Simulation summary

Al2In5As4P3 (space group R3m, No. 160), [1-100]–[0001] shear strain: +4.5%
functional: DFT (r2SCAN)
minimum optical phonon frequency ω_min at the Γ point (imaginary modes negative): 28.25 cm⁻¹

ScIn2AuO6 (scandium indium gold oxide) (space group P-1, No. 2)
functional: DFT (PBEsol)
minimum optical phonon frequency ω_min at the Γ point (imaginary modes negative): 101.2 cm⁻¹
mean electronic dielectric constant ε∞: 5.998
directionally averaged long-wavelength refractive index: 2.449

ScAgCuIn intermetallic (space group F-43m, No. 216), +2% (001) biaxial strain, out-of-plane dimension fixed
functional: DFT (r2SCAN)
minimum optical phonon frequency ω_min at the Γ point (imaginary modes negative): 90.78 cm⁻¹

Ca2P2O7 (space group C2/m, No. 12)
functional: DFT (PBEsol)
minimum optical phonon frequency ω_min at the Γ point (imaginary modes negative): 88.06 cm⁻¹

V5Al (space group Cmmm)
functional: DFT (r2SCAN)
minimum optical phonon frequency ω_min at the Γ point (imaginary modes negative): 151.4 cm⁻¹

Al2In3P3As2 (space group Imm2, No. 44), +2% (001) biaxial strain
functional: DFT (r2SCAN)
minimum optical phonon frequency ω_min at the Γ point (imaginary modes negative): 50.63 cm⁻¹

Bi3GaAl2Rb3H3 (space group R3, No. 146), uniaxially strained by +3% along [1-100]
functional: hybrid DFT (HSE06)
minimum optical phonon frequency ω_min at the Γ point (imaginary modes negative): 45.78 cm⁻¹

stannite Cu2CdSiTe4 (space group I-42m), -1% uniaxial strain along [100]
functional: PET-MAD-S 1.6 (machine-learned potential)
minimum optical phonon frequency ω_min at the Γ point (imaginary modes negative): 46.61 cm⁻¹

BaBi2O4 (barium bismuth oxide) (space group C2/m, No. 12), at 1.5 gigapascals
functional: HSE06+D3(BJ)
minimum optical phonon frequency ω_min at the Γ point (imaginary modes negative): 44.89 cm⁻¹

ordered Sn0.5Si0.5P (space group I-42d, No. 122)
functional: DFT (r2SCAN)
minimum optical phonon frequency ω_min at the Γ point (imaginary modes negative): 60.37 cm⁻¹

SnSi6C (space group Pm, No. 6), -0.75% (100) biaxial strain
functional: GFN1-xTB (tight binding)
minimum optical phonon frequency ω_min at the Γ point (imaginary modes negative): 33.37 cm⁻¹

BaCuScSe3 (barium copper scandium selenide) (space group P2_1/m, No. 11)
functional: DFT (PBEsol)
minimum optical phonon frequency ω_min at the Γ point (imaginary modes negative): 49.06 cm⁻¹
average κL at room temperature: 1.996 W m-1 K-1
isotropic average of the lattice thermal conductivity tensor at room temperature in the absence of isotopic disorder: 2.008 W m-1 K-1

Ca2SeF2 (space group I4/mmm, No. 139)
functional: DFT (PBEsol)
minimum optical phonon frequency ω_min at the Γ point (imaginary modes negative): 95.54 cm⁻¹
mean electronic dielectric constant ε∞: 4.418
directionally averaged long-wavelength refractive index: 2.102
refractive index difference ne − no: -0.283

Mg5ZnO6 (magnesium zinc oxide) (space group P-3m1, No. 164), at 5 gigapascals
functional: DFT (PBEsol)
minimum optical phonon frequency ω_min at the Γ point (imaginary modes negative): 108.5 cm⁻¹
average κL at room temperature: 18.48 W m-1 K-1
κph(300 K) perpendicular to the c axis: 22.47 W m-1 K-1
lattice thermal conductivity κL along c at room temperature: 10.51 W m-1 K-1
isotropic average of the lattice thermal conductivity tensor at room temperature in the absence of isotopic disorder: 19.82 W m-1 K-1

MgHg2S3 (magnesium mercury sulfide) (space group Cc, No. 9)
functional: DFT (PBEsol)
minimum optical phonon frequency ω_min at the Γ point (imaginary modes negative): 23.43 cm⁻¹

Ge3S4Te2 (space group P-3m1, No. 164), in the Hf3S4Te2 lattice
functional: rVV10
minimum optical phonon frequency ω_min at the Γ point (imaginary modes negative): -30.66 cm⁻¹